Computed values

Within HSE06, O-site N near the a-Al2O3/a-InGaZnO4 interface (0.4 Å into the amorphous Al2O3 from interface 2, at a site bonded to 2 Al + 2 In) (remark: one site in one model; includes a wider rearrangement of the stack; this method missed its lab check) is found to have an effective electron correlation energy, U_eff, of the defect in charge state +1 of -0.04 eV and an effective electron correlation energy, U_eff, of the defect in charge state 0 of -0.38 eV.